Calculations on Rb3I2Br [Immm] with the study of doping limits (r2SCAN+rVV10, against HSE06's band edges) yield an n-type dopability limit below the conduction-band minimum (CBM) of -0.51 eV and a p-type doping limit relative to the valence band maximum of 0.08 eV.